DFT results

Within ωB97M-V/SMD//B3LYP-D4, the aqueous reaction with reactants SiF2(SiH3)2 and S(O)2(OH)(OOH) and products SiF2(SiH3)(OSiH3) and H2SO4 (undissociated molecules at 1 mol/L in pure water, no explicit solvent) (remark: checked against only a few measurements) is found to have a ΔrG(25 °C) of -572.0 kJ/mol and an electronic energy difference ΔEel (products minus reactants) of -577.1 kJ/mol.
interstitial O impurity at a Σ17 asymmetric high-angle grain boundary in bcc Mo (61.9°, (1 -5 5)/(-7 -1 1)) (site ranked 38 of 60 from the most stable by a learned potential, 0.71 solute atoms per nm²) was studied in PBEsol + Landauer transport (remark: the same calculation in r2SCAN missed its lab check on pure metals' clean boundaries; may depend on the cell's size), where its segregation-induced change in GB specific resistance equals 0.037 fΩ m², its area-specific resistance equals 0.936 fΩ m², its mean electron reflection probability for incidence from the (1 -5 5) grain equals 52.6 %, its mean electron reflection probability for incidence from the (-7 -1 1) grain equals 55.0 % and its Landauer–Büttiker conductance per unit area equals 0.5746 ×10¹⁵ S/m².
the protonolysis reaction SnCl4(g) + CH3OH(g) → Sn(CH3O)Cl3(g) + HCl(g) was studied in transition-state theory with Eckart tunneling on PW6B95-D3(BJ)//ωB97X-D3(BJ) (remark: the same calculation in ωB97M-V missed its lab check on rates), where its log10 k at 100 °C (high-pressure limit, k in cm³ molecule⁻¹ s⁻¹) equals -21.2, its log10 k at 200 °C (high-pressure limit, k in cm³ molecule⁻¹ s⁻¹) equals -19.6, its log10 k at 300 °C (high-pressure limit, k in cm³ molecule⁻¹ s⁻¹) equals -18.5 and its log10 k at 400 °C (high-pressure limit, k in cm³ molecule⁻¹ s⁻¹) equals -17.8.
Within HSE06 on r2SCAN geometries, a Zn atom (bonded to 4 O; 3.74 Å from the defect) at an O vacancy holding two H (charge +2; as one H on metal and a hydroxyl; the missing O was bonded to 3 In and 1 Zn; nearest metals In at 2.1 Å, In at 2.1 Å, In at 2.6 Å, Zn at 2.7 Å and Ga at 3.2 Å) in amorphous InGaZnO4 (cooled at 3 K/ps) (remark: such values missed their lab check; a learned potential made the glass) is found to have an electric quadrupole interaction constant C_Q(⁶⁷Zn) of -26.6 MHz.
An O atom (bonded to 2 In, 1 Ga and 1 Zn; 3.11 Å from the defect) at an O vacancy holding one H (charge -1; as H on metal; the missing O was bonded to 2 In and 2 Zn; nearest metals Zn at 2.0 Å, In at 2.3 Å, In at 2.4 Å, Ga at 2.5 Å and Zn at 2.6 Å) in amorphous In-Ga-Zn oxide (In:Ga:Zn = 3:1:1) was studied in HSE06 on r2SCAN geometries (remark: such values missed their lab check; a learned potential made the glass; it may ionize in a larger cell; metals trap two of the electrons, and in HSE06 such forms are almost never as stable as charge +1), where its nuclear quadrupole coupling constant C_Q of ¹⁷O equals 3.05 MHz.
Substitutional Sc on the Zn site in B4 ZnO (charge +1, no free-carrier scattering, averaged over directions) was studied in PBEsol (partly with r2SCAN force constants) + T-matrix and Boltzmann transport (remark: the same calculation in r2SCAN missed its lab check on dopants that give free carriers; the defect's scattering is probably a little low), where its lattice thermal conductivity at room temperature for a defect concentration of 1 × 10¹⁷ cm⁻³ equals 46.4 W/(m K), its lattice thermal conductivity at room temperature for a defect concentration of 1 × 10¹⁸ cm⁻³ equals 46.3 W/(m K), its phonon thermal conductivity at room temperature and a defect density of 1 × 10¹⁹ cm⁻³ equals 45.6 W/(m K), its κ_latt(300 K) at a defect concentration of 1×10²⁰ cm⁻³ equals 40.6 W/(m K) and its lattice thermal conductivity at room temperature for a defect concentration of 1 × 10²¹ cm⁻³ equals 24.7 W/(m K).
The etch step (*Si)2(*SiF)SiF + HF(g) → (*Si)2SiF2 + *SiHF (HF breaking the Si-Si dimer bond; doped with P; P in place of a subsurface Si, two bonds from the site) on fluorine-passivated Si(100)-2×1 surface with one fluorine atom on each dimer atom (1.18 nm² cell) was studied in r2SCAN+rVV10 (remark: a state is metallic, and so sensitive to the k-mesh; for very heavy doping, and the dopant's effect is uncertain by about 0.1 eV), where its final-state length of the newly formed Si–F bond equals 1.59 Å and its final-state length of the newly formed Si–H bond equals 1.47 Å.
A N interstitial in orthorhombic Si1 Ti1 in Pnma (under 1 bar of N2, if no compound forms) was studied in r2SCAN+rVV10 on rescaled r2SCAN geometries (remark: not checked against measurements), where its log₁₀ solubility of N (N/host atomic ratio) at 100 °C equals -9.9, its log₁₀ solubility of N (N/host atomic ratio) at 400 °C equals -7.4 and its log₁₀ solubility of N (N/host atomic ratio) at 800 °C equals -6.2.
An unsupported 0.37-nm-thick nanosheet with (101) faces, made of tetragonal Mo2 N1 in I41/amd (6 atomic layers, both faces Mo-terminated and cut 0.94 Å above the next Mo/N layer) was studied in RPBE on rescaled r2SCAN geometries (remark: this method missed its lab check on elements' work functions), where its electron work function equals 3.59 eV.
Within r2SCAN+rVV10, the etch step (*NH)2(*O)Si(OH) + HF(g) → (*NH)(*O)SiF(OH) + *NH2 (HF breaking the Si-N back bond, with a neighbouring group of the surface as the proton's relay) on amorphous Si2N2O surface with 1.7 NH2/nm², 3.4 OH/nm² and 3.4 NH/nm² (at the Si that starts bonded to O at 1.62, O at 1.66, N at 1.70 and N at 1.73 Å, whose 1.70 Å bond breaks, 1.18 nm² cell) (remark: not checked against measurements; one patch of a glass that a learned potential made; one site of one small amorphous model; the surface is metastable, as it has a lower form) is found to have a pre-reaction adsorption energy (negative = favorable) of -0.88 eV and a reaction energy ΔE at the best site identified (product minus isolated reactants) of -1.30 eV.
Ta in place of one Ru atom 4.3 Å below the Al-terminated RuAl(100) surface was studied in rev-vdW-DF2 (remark: this method missed its lab check on pure metals), where its Ta_Ru defect formation energy with chemical potentials from solid Ta and solid Ru equals 0.46 eV.
the reaction Cu(CH3CH(CH2)CH3)* + H* → Cu* + CH3CH(CH3)CH3* on Al-terminated θ-CuAl2(001) was studied in harmonic transition-state theory on optB88-vdW//rev-vdW-DF2 (remark: the same calculation in rev-vdW-DF2 missed its lab check on barriers; a lower minimum lies just before the saddle), where its lg(kf/s⁻¹) at 200 °C, site-normalised, unit coverages equals 4.1, its lg(kf/s⁻¹) at 300 °C, site-normalised, unit coverages equals 5.6 and its lg(kf/s⁻¹) at 400 °C, site-normalised, unit coverages equals 6.7.
Within r2SCAN, the 17 O atoms (those within 4 Å of the defect) at an O vacancy holding one H (charge -1; as H on metal; the missing O was bonded to 4 Zn; nearest metals Zn at 1.1 Å, Zn at 1.6 Å, Zn at 2.2 Å, Zn at 3.2 Å and Zn at 3.3 Å) in amorphous In-Ga-Zn oxide (In:Ga:Zn = 1:1:4) (remark: not checked against measurements; a learned potential made the glass; metals trap two of the electrons, and in HSE06 such forms are almost never as stable as charge +1; includes a lasting rearrangement of the glass; without the cell's charged background, about 0.2 eV higher per unit of positive charge) is found to have a mean O 1s ΔBE (initial state, same atoms, defective minus defect-free) of -0.03 eV.
Within optB88-vdW//rev-vdW-DF2, CH3C(CH2)CH2* + O* -> CH3C(CH)CH2* + OH* on W (110) (remark: the same calculation in rev-vdW-DF2 missed its lab check) is found to have a reaction barrier referenced to the separately adsorbed reactants of 1.45 eV.
Within optB88-vdW//rev-vdW-DF2, formation of cyclo[CH2CH2CH2CH2CH]* and H* from cyclo[CH2CH2CH2CH2CH2]* on the Co(0001) facet (remark: not checked against measurements) is found to have a ΔrE for separately adsorbed species of 0.22 eV.
Within RPBE on r2SCAN+rVV10 geometries, a shorted metal-ferroelectric-metal structure of Pca2_1 Hf0.5Zr0.5O2(001) with W(110) as top and bottom electrodes (8 cation planes thick, ordered alloy, bcc W strained to fit the film, abrupt single-domain model, polarization counted from cubic fluorite, with 1/2 O removed and 1/2 N added for each outermost cation at its top interface, polarized away from the top interface) (remark: not checked against measurements; includes any change in the interface's reconstruction) is found to have an energy change from the stoichiometric interface (relative to O2 and N2 at 0 K, uncorrected) of 1.86 eV per O replaced.
Within r2SCAN ΔSCF, the vacancy-Ge pair (Vac_{O}–Ge_{Zr}) in baddeleyite (ZrO2) (charge 0, on the O site with 3 Zr at 2.05 to 2.16 Å, atom: O with 1 Ge at 1.97 Å and 2 Zr at 2.03 to 2.06 Å, 2.0 Å from the defect) (remark: such values missed their lab check) is found to have an O 1s binding energy shift with respect to the corresponding site in the pristine bulk of 0.15 eV, a ΔEB(O 1s) relative to the perfect-crystal O site average of -0.07 eV, an initial-state term of ΔEB(O 1s) (defective minus perfect crystal, same site) of 0.22 eV and a final-state relaxation contribution to the O 1s BE shift from the perfect-lattice value at the same site of -0.07 eV.
Within RPBE + defect scattering theory, off-center Cl on Y's site in YSi in Cmcm (remark: not checked against measurements) is found to have an average residual resistivity per at.% over crystal directions, dilute limit of 64.2 μΩ cm per at.%.
Within HSE06 on r2SCAN geometries, Ge (Fd-3m) with Te on 1.85% of the Ge sites (8.1×10²⁰ cm⁻³) (periodic array of neutral dopants, at the undoped r2SCAN lattice, no spin-orbit coupling, conduction band edge taken at L) (remark: this method missed its lab check; the sampled k-points may miss some valleys) is found to have an absorption-edge upshift ΔE (undoped host + jellium, same electron concentration n) of 0.563 eV, an electron optical effective mass (undoped host, same electron concentration, jellium background) of 0.210 m_e and an unscreened ħω_p (undoped host, same electron count, jellium background) of 3.27 eV.
Within r2SCAN, substitutional Na on the Ga site in wurtzite GaN (in its lowest form at each charge) (remark: not checked against measurements) is found to have a relaxation volume for q = -1, EF at the VBM of 7.7 Å^3, a relaxation volume ΔV_rel of the -1 charge state, Fermi energy at the conduction band edge of 2.0 Å^3, a sensitivity of the defect formation energy to biaxial tensile strain in the (001) plane, charge state -1, electron chemical potential at the VBM of -117 meV/%, a dE_f/dε for uniaxial stress ∥ [100] (ε > 0 in tension, q = -1, EF = E_VBM, min. over orientations) of -59 meV/% and a max. dE_f/dε over orientations (uniaxial stress ∥ [100], tensile ε > 0, q = -1, EF = E_VBM) of -30 meV/%.
As on Ge's site in rutile GeO2 in P42/mnm (charge +1, no free-carrier scattering, averaged over directions) was studied in HSE06 (partly with r2SCAN force constants) + T-matrix and Boltzmann transport (remark: the same calculation in r2SCAN missed its lab check on dopants that give free carriers; the defect's scattering is probably a little low; the change in the bonds probably reaches beyond the atoms calculated), where its defect density required to reduce the lattice thermal conductivity by 10% at room temperature equals 3.2e+20 per cm³.
Within scalar-relativistic r2SCAN, a two-atom system of uncharged Sr and Zr in free space (lowest electronic state found, relative to the separate atoms) (remark: not checked against measurements; r2SCAN's free Zr atom has a configuration that isn't the lowest in CCSD(T)) is found to have an E_int at R = 1.8 Å of 7.965 eV, an E_int at R = 2 Å of 3.447 eV, an E_int at R = 2.2 Å of 1.172 eV, an E_int at R = 2.4 Å of 0.081 eV and an E_int at R = 2.6 Å of -0.474 eV.
the reaction Rh(acac)(CO)2* → Rh(acac)(CO)* + CO* on Rh(111) precovered with 10.2 O per nm² (1.57 nm² cell, acac: acetylacetonate) was studied in harmonic transition-state theory on rev-vdW-DF2 (remark: this method missed its lab check on clean surfaces' barriers; DFT didn't follow the whole path; may be too fast, as any rise to the separated fragments isn't counted), where its 200 °C forward rate constant, log10(k/s⁻¹) equals 9.1, its 300 °C forward rate constant, log10(k/s⁻¹) equals 9.7 and its 400 °C forward rate constant, log10(k/s⁻¹) equals 10.1.
N_O in amorphous In-Ga-Zn-O (In:Ga:Zn = 1:3:2) (at an O site originally bonded to Ga at 1.86 Å, Ga at 1.89 Å, In at 2.19 Å) was studied in HSE06 (relaxed in HSE06) (remark: a learned potential made the glass; not checked against measurements, and a related check on crystals missed; one site in one model; includes a lasting rearrangement of the glass), where its (0/+1) donor level below the conduction band equals 0.82 eV, its (−1/+1) transition level above the valence band equals 1.57 eV and its (0/+1) donor level above the valence band equals 2.03 eV.
gaseous SeOCl2⁻ (doublet, anion of: dichlorooxoselenium) was studied in ωB97X-D3(BJ), where its ZPE correction equals 0.117 eV.
Within HSE06, a Ge interstitial in cubic diamond (C) (in the lowest form on its migration path) (remark: a rival form or path lies close; the same calculation in r2SCAN missed its lab check) is found to have a relaxation volume for q = +2, EF at the VBM of 20.7 Å^3 and a relaxation volume ΔV_rel of the +2 charge state, Fermi energy at the conduction band edge of 22.4 Å^3.
Within ωB97M-V/SMD//B3LYP-D4 with no outer waters, the [Ni(P2O7)(H2O)4]²⁻ anion in water (octahedral, triplet, ligand bound by 2 phosphoryl O; ligand, in any protonation state: pyrophosphate) is found to have a HOMO level of -9.247 eV, a lowest unoccupied molecular orbital (LUMO) energy (state may be diffuse) of 0.707 eV, a continuum solvation energy of -1070.4 kJ/mol and a dipole moment μ about the centre of mass of 31.00 D.
A Re-on-Al antisite in orthorhombic Al6 Re1 in Cmcm (the 8g Al site) was studied in RPBE + defect scattering theory (remark: not checked against measurements; only the initial slope, as a whole at.% may add far less), where its average residual resistivity per at.% over crystal directions, dilute limit equals 111 μΩ cm per at.%.
Within PBEsol on HSE06 geometries, a vacancy of Zr in ZrSiO4 in I41/amd (charge -3, spin 1/2, about Cs symmetry, nucleus: Zr with 8 O at 2.13 to 2.28 Å, 4.59 Å from the atom with the most spin) (remark: this charge is never the stable one; the state is in doubt; the isotropic part lacks core polarization) is found to have an axial hyperfine parameter b of ⁹¹Zr (defined by A∥ = a + 2b) of -0.05 MHz.
the gas-phase dissociative ionization e⁻ + ZnMe(SiH3) → ZnMe⁺ + SiH3 + 2 e⁻ was studied in r2SCAN-D4//ωB97X-D3(BJ) (remark: not checked against measurements), where its thermodynamic threshold (T = 0 K) equals 10.26 eV.
HF2⁻-mediated Si–Ge bond scission in the SiGe model cluster SiH2(OH)-Ge(GeH3)3 in water (3 further explicit waters, etchant at 1 mol/L, associative path) was studied in ωB97M-V/C-PCM//B3LYP-D4 (remark: this method missed its lab check; in ωB97M-V/SMD it lies below a neighboring minimum, so is no barrier from that side; the vibrations don't confirm a saddle), where its free energy of the second transition state (Si–Ge bond breaking) relative to the isolated reactants at 25 °C equals 22.3 kJ/mol.
Within r2SCAN, an O atom (bonded to 2 In and 1 Zn; 3.09 Å from the defect) at an O vacancy (charge 0; the missing O was bonded to 1 In and 3 Zn; nearest metals Zn at 1.5 Å, Zn at 1.6 Å, In at 2.0 Å, Zn at 3.1 Å and Ga at 3.6 Å) in amorphous In-Ga-Zn oxide (In:Ga:Zn = 2:1:2) (remark: such values missed their lab check; a learned potential made the glass) is found to have a nuclear quadrupole coupling constant C_Q of ¹⁷O of 5.21 MHz and a ηQ of 0.58.